Calculated properties

[r2SCAN] indium beta-alumina (InAl11O17): 5s-projected electron count per In site in the occupied bands = 1.8, normalized first moment of the occupied In 5s projected density of states about the VBM = -1.21 eV, 5p-projected electron count per In site in the occupied bands = 0.4, normalized first moment of the occupied In 5p projected density of states about the VBM = -3.05 eV, 3p-projected electron count per Al site in the occupied bands = 0.7, normalized first moment of the occupied Al 3p projected density of states about the VBM = -5.20 eV
[HSE06] zircon-type lutetium phosphate: computed band gap = 8.0 eV [measured: band gap = 8.27 eV (approximate value)]
[r2SCAN] Ca5Ag12Zn2 (C2/m): average Bader volume of Ca = 14.7 Å^3, average Bader volume of Ag = 24.8 Å^3, average Bader volume of Zn = 16.5 Å^3
[r²SCAN+rVV10 shifted to the HSE06 gap] CaAgBiSe3 (P21/m): computed E_onset − E_g = 0.39 eV, direct optical absorption onset E_onset at 10 μm⁻¹ = 2.57 eV, absorption coefficient at 589 nm from direct transitions = 1.2 per μm, theoretical maximum power conversion efficiency of a 0.5 μm thick solar cell from direct absorption = 17.6 %
[r2SCAN] eta-Ta2N3 (Pnma): width of the hyperbolic frequency range = 0.00 eV, average interband ε₂ between 800 and 2500 nm = 5.2
[r²SCAN+U] K2MnCl4F2 (C2/m, #12): ΔE_f = -2.0 eV/atom
[r²SCAN+rVV10] Sr2Rh3AuBi4 (P-4m2, #115): Sr 4d contribution to N(E_F) in states per eV per Sr atom = 0.42, Rh 4d contribution to N(E_F) in states per eV per Rh atom = 0.80, Au 5d contribution to N(E_F) in states per eV per Au atom = 0.13, Bi 6s contribution to N(E_F) in states per eV per Bi atom = 0.062, Bi 6p contribution to N(E_F) in states per eV per Bi atom = 0.48
[r²SCAN+rVV10] Sb2I2F11 (C2, #5): computed band gap = 0.0 eV
[r²SCAN+rVV10] Rh4InBi12 (Im-3): density of electronic states at ε_F = 0.34 per eV per atom
[r2SCAN] Ca2Ge7O16 (P-4b2): average Bader volume of Ca = 12.0 Å^3, average Bader volume of Ge = 7.0 Å^3, average Bader volume of O = 14.1 Å^3
[r2SCAN] CaCu7O12 (Im-3, #204): ΔE_f = -0.9 eV/atom
[HSE06] C8H10MnN12 (P-1, #2): computed min. direct gap = 3.03 eV
[r²SCAN+rVV10] CmBr2F (R3m): mean atomic volume = 25 Å3/atom
[r2SCAN] PdInIrO6 (P-31c, #163): mean atomic volume = 12 Å3/atom
[r2SCAN] Hf3Ti3CoAs2 (P-62m, #189): interband part of Im ε(ω) at a photon energy of 3 eV = 18, interband part of Im ε(ω) at a photon energy of 5 eV = 11
[r2SCAN] BaAgRu2O8 (C2/m, #12): 2p-projected electron count per O site in the occupied bands = 4.7, occupied O 2p band center relative to the Fermi level = -4.40 eV